Task: estimate the r2SCAN meta-GGA result for a Na_Ca center (site 1 of 2) in MnCa3N4 (No. 31) (1 of 12 replaced).
Answer: ΔE_sub 2.0 eV